First-principles data

formula; symmetry; functional; result
AlZr4Ge7; I-4m2; DFT (r2SCAN); volume 18.1 Å³/atom
InNi4La2Ge3; P-4m2; DFT (r2SCAN); "R at λ = 450 nm 39 %; R at λ = 550 nm 47 %; R at λ = 633 nm 50 %; R at λ = 650 nm 51 %"
GaSe; P-6m2; r²SCAN+rVV10; "average Bader charge of Ga 0.73 e; average Bader charge of Se -0.73 e"
CdOH; C2/m; DFT (r2SCAN); E_g (r2SCAN, no SOC) 0.73 eV
IrRuCaP2; P3_221; DFT (r2SCAN); "nearest-neighbour Ir–P distance 2.26 Å; nearest-neighbour Ru–P distance 2.32 Å; nearest-neighbour Ca–P distance 2.95 Å"
YCaSi4; Immm; DFT (r2SCAN); "intraband plasma frequency 5.39 eV; root-mean-square Fermi velocity 7.17 ×10⁵ m/s; ρλ 13.2 ×10⁻¹⁶ Ω m²; ω_p,min 3.67 eV; maximum plasma energy ħω_p 7.09 eV; resistivity scaling figure of merit ρλ for the best axis 8.28 ×10⁻¹⁶ Ω m²"
WCr2Ni9; P4/mmm; DFT (r2SCAN); "G-modulus 101 GPa; Young's modulus of elasticity 262 GPa; Poisson coefficient 0.29; density 9.99 g/cc; B 211 GPa; Ranganathan–Ostoja-Starzewski anisotropy index 0.69"
InSc3O2; Pmmn; DFT (r2SCAN); "electric field gradient (EFG) V_zz at indium nuclei 10.5 ×10²¹ V/m²; quadrupole asymmetry parameter for indium 0.44; magnitude of e²qQ/h at the In site 195 MHz; maximum indium nuclear quadrupole resonance (NQR) frequency 32.1 MHz; electric field gradient (EFG) V_zz at oxygen nuclei -1.04 ×10²¹ V/m²; quadrupole asymmetry parameter for oxygen 0.03"
Bi2PdRuZr2; I-42d; DFT (r2SCAN); "pressure coefficient of the band gap dE_g/dP 7.5 meV/GPa; calculated bandgap volume deformation potential α_V -0.95 eV; calculated direct-gap volume deformation potential a_V -0.93 eV; B 126 GPa"
Sc4Sb3; I-43d; DFT (r2SCAN); "size of the spin moment per scandium atom with spin-orbit interaction included 0.48 μB; net spin moment with SOC 2.95 μB per formula unit"
Ta2Tc; I4/mmm; DFT (r2SCAN); "R at λ = 450 nm 58 %; R at λ = 550 nm 56 %; R at λ = 633 nm 56 %; R at λ = 650 nm 56 %"
Ti2AgTe4; P-1; r²SCAN+rVV10; maximum local spin magnetic moment μ_spin within a sphere 0.52 μB